Mg5Au6Al [Immm] was studied in r2SCAN, where its ρλ along the worst axis equals 12.1 ×10⁻¹⁶ Ω m².

Ce6ZnSi2S14 [P3] was studied in r2SCAN, where its average volume per atom equals 22.8 Å³/atom.